Simulation summary

| Crystal | Space group | System | experimental value | Theory | Remark | Result |
|---|---|---|---|---|---|---|
| Ag3Ca3SbP2 | P-62m | - | - | LDA | - | energy of formation -0.8 eV per atom |
| AlPdTiAs (100) surface | Pmn21 | t_film = 3.6 Å | - | PET-MAD-S 1.6 (machine-learned potential) | - | surface energy 1.1 J/m² |
| C | - | sheet | - | PBEsol | doubtful | work function 4.3 eV |
| Mn (311) surface | Fm-3m | t_film = 13.6 Å | bulk Mn (β, P4132): band gap 0 eV (metallic, no gap) | PBEsol | doubtful | computed band gap 0.0 eV |
| cubic Laves phase Ir2Sc | - | zirconium-for-scandium substitution, 1 in every 8 substituted | - | PBE | - | substitution energy 0.1 eV |
| BC8 Ge | - | - | - | optB86b-vdW | - | density of states within about 0.2 eV of the Fermi level 0.207 states/eV per atom |
| ordered Mg0.25Cd0.5Zn0.25O | Amm2 | - | - | HSE06@PBE | - | computed band gap 2.0 eV |
| Mo6LaS8 | R-3 | selenium-for-sulfur substitution (4-fold site), 1 in every 16 substituted | - | r²SCAN | - | substitution energy 0.4 eV |